DFT results

Task: estimate the HSE06+D3(BJ) result for Ti3S5Se (Cm) (on the lattice of Hf3S5Se).
Answer: calculated minimum direct band gap 0.962 eV

Q: What does r2SCAN give for Ni2Ge2STe3 (R3m) (remark: without LO-TO splitting)?
A: The ω_max(Γ) is 232 1/cm.

Q: What does r2SCAN give for ZrHfGe2O8 (I-4)?
A: The lattice parameter a is 4.863 Å, the c lattice constant is 10.56 Å, the crystallographic density Dx is 7.221 g/cm³ and the ⟨dNN⟩ is 1.832 Å.

Q: What does r2SCAN give for NiYSi (P63/mmc)?
A: The lowest q = 0 optical phonon frequency ν_opt (minus sign if imaginary) is 94.93 1/cm.